a-InGaZnO4 (low density, 5.24 g/cc), In atom (bonded to 6 O at 2.09 to 2.41 Å), quenched, defect-free, sample ID 7; LAK on r2SCAN geometries (remark: such values missed their lab check, which had only other elements; a learned potential made the glass); ¹¹⁵In NMR quadrupolar coupling parameter C_Q -210 MHz